Simulation summary

K2MnI5Cl (I4mm) | r²SCAN (remark: doubtful: the cell and its end members may not have kept one structure) | energy of mixing ΔE_mix (reference states: K2MnCl6 and K2MnI6, both in space group Fm-3m) 8.745 meV atom⁻¹